At the r2SCAN+rVV10 level, a Br atom (bonded to Hf; one of 4 alike) of intact adsorbed HfBr4 on amorphous SiO2 after drying, with 1.4 free OH/nm² and exposed, strained Si centers (coverage 0.69 per nm²) (remark: one small patch, and a learned potential made the glass; the surface is metastable, as it has a lower form; at best metastable, as a reacted form is lower) shows a bond length Br-Hf of 2.52 Å and a height above the adsorbate-free surface's top heavy atom of 1.0 Å.
At the r2SCAN+rVV10 level, a Br atom (bonded to Hf, and to W of the surface; one of 2 alike) of intact adsorbed HfBr4 on clean W(110) surface (coverage 0.88 per nm²) (remark: at best metastable, as a reacted form is lower) shows a bond length Br-Hf of 2.65 Å, a bond length Br-W (to the surface) of 2.75 Å and a height above the adsorbate-free surface's top heavy atom of 2.9 Å.
According to r2SCAN+rVV10, a Br atom (bonded to Hf of the surface; accepting an H bond from O) of reacted HfBr4 (split into Br3Hf (on Hf and O) and Br (on Hf)) on (-111)-oriented monoclinic HfO2 after surface hydroxylation (2.3 × 10¹⁴ terminal and 2.3 × 10¹⁴ bridging OH groups/cm²) (coverage 0.76 per nm²) (remark: other products may be lower) has a bond length Br-Hf (to the surface) of 2.68 Å, a hydrogen-bond length from H to its acceptor (accepted from O) of 2.11 Å and a height above the adsorbate-free surface's top heavy atom of 1.1 Å.